Computed values

compound & symmetry & system & theory & remark & result \\
\hline
NbMoCu$_3$Al$_3$ & Pmm2, No. 25 & - & mBEEF & - & calculated band gap 0.00 eV \\
MnOF & P4$_1$2$_1$2, No. 92 & - & HSE06 & not the ground state & magnetic moment 1.33 μB per atom \\
FeIrPtGa & F$\bar{4}$3m, No. 216 & - & r2SCAN+rVV10 & - & volume 13.9 Å³ per atom \\
LaCuF$_6$ & R$\bar{3}$, No. 148 & - & LDA+U & - & magnetic moment 0.25 μB per atom \\
Hf$_5$Os$_4$Co & P4/mmm, No. 123 & - & MACE-MPA-0 (machine-learned potential) & - & lowest optical phonon at the zone centre (negative if imaginary) 43.72 cm⁻¹ \\
BaPbO2 & P4/mmm & - & GGA-PBEsol & - & electron effective mass 0.16 electron masses \\
Cu$_2$CoI$_4$ & Fmm2, No. 42 & biaxially strained by +2.25% in the (001) plane, cell otherwise fixed & GGA-PBEsol & - & magnetic moment 0.00 μB per atom \\
NiLiAs & F$\bar{4}$3m, No. 216 & - & GGA-PBEsol & - & elastic constant C44 34.03 GPa; Poisson's ratio (Hill average) 0.348; longitudinal speed of sound in a polycrystal 4.971 km/s; transverse speed of sound in a polycrystal 2.397 km/s; elastic Debye temperature 334.5 K \\